Simulation summary

Formula, Space group, Method, Volume [Å³/atom]
Be7Cd24CaO32, Cm, HSE06, 13.6
Mg7Si8O22(O2), C2/m, r2SCAN, 11.6